Calculated properties

| Crystal | Symmetry | System | Functional | Remark | Result |
|---|---|---|---|---|---|
| cubic Ba₅Rh₆O₁₈ | Im3̄ | - | r2SCAN meta-GGA | the magnetic order is undecided | magnetic moment 0.00 μB/atom |
| cubic Rb₂KCrCl₆ | Fm3̄m | - | HSE06 hybrid DFT | - | calculated band gap 4.19 eV |
| orthorhombic Y₂Rh | Pnma | non-spin-polarized | r2SCAN meta-GGA | - | formation energy -0.63 eV/atom |
| MgGeSb2 | I-42d | - | r2SCAN+rVV10 | - | lattice thermal conductivity in its best direction at 300 K by the Boltzmann equation in r2SCAN 8.11 W/(m K) |